DFT results

[DFT-r2SCAN] (100)-oriented PtB surface (space group #139), slab thickness = 7.6 Å: density of states within about 0.2 eV of the Fermi level = 0.441 states/eV per atom
[WC] WNi₂ (space group #191): density of states within about 0.2 eV of the Fermi level = 0.762 states/eV per atom, mean Fermi velocity = 4.368 10⁵ m/s
[BEEF-vdW] (110)-oriented Ti₂TaMo₃ surface (space group #99), slab thickness = 8.9 Å: density of states within about 0.2 eV of the Fermi level = 1.002 states/eV per atom
[r2SCAN+SOC] ZrMoGe (space group Pnma), (001) surface, 16.6 Å film: density of states within about 0.2 eV of the Fermi level = 0.546 states/eV per atom
[DFT-HSE06] (10-10)-oriented TaWCo₄ surface (space group #186), slab thickness = 4.0 Å: density of states within about 0.2 eV of the Fermi level = 0.259 states/eV per atom, spin polarisation near the Fermi level = -28.98 %, largest spin moment on one atom = 2.115 μB
[DFT-HSE06] NbCo (space group P63/mmc), (10-10) surface, 8.6 Å film: density of states within about 0.2 eV of the Fermi level = 0.658 states/eV per atom
[SCAN+rVV10] CoNiCu (space group #99): density of states within about 0.2 eV of the Fermi level = 0.769 states/eV per atom, spin polarisation near the Fermi level = -61.22 %, largest spin moment on one atom = 1.918 μB
[DFT-r2SCAN] PdNiP (space group P4/nmm), (100) surface, 7.1 Å film: density of states within about 0.2 eV of the Fermi level = 0.476 states/eV per atom
[SOGGA] (010)-oriented Co₅NiGa₆ surface (space group #65), slab thickness = 12.0 Å: density of states within about 0.2 eV of the Fermi level = 0.564 states/eV per atom, largest spin moment on one atom = 0.001 μB
[DFT-HSE06] Ti₃Fe₂Ga (space group #123): density of states within about 0.2 eV of the Fermi level = 0.262 states/eV per atom
[DFT-PBEsol] (110)-oriented Ba₂SrGa surface (space group #123), slab thickness = 11.6 Å: density of states within about 0.2 eV of the Fermi level = 1.094 states/eV per atom
[DFT-PBEsol] In2Se (space group Cmcm): density of states within about 0.2 eV of the Fermi level = 0.274 states/eV per atom